Simulation summary

PBEsol run on La3Mg, film with its surfaces parallel to the (111) planes, about 9 Å thick, with Ti for the outermost La finished: density of states within about 0.2 eV of the Fermi level = 1.411 states/eV per atom, spin polarisation near the Fermi level = 1.08 %, largest spin moment on one atom = 0.829 μB
PBE run on Sn (P63/mmc), (0001) surface, 23.0 Å film, hydrogen-capped (remark: doubtful) finished: density of states within about 0.2 eV of the Fermi level = 0.028 states/eV per atom
PBEsol run on (101) In surface (I4/mmm, tetragonal), 11.1 Å film finished: density of states within about 0.2 eV of the Fermi level = 0.449 states/eV per atom
PBE run on GeCo (Pm-3m), (110) surface, 10.4 Å film finished: density of states within about 0.2 eV of the Fermi level = 0.609 states/eV per atom, spin polarisation near the Fermi level = -6.34 %, largest spin moment on one atom = 0.767 μB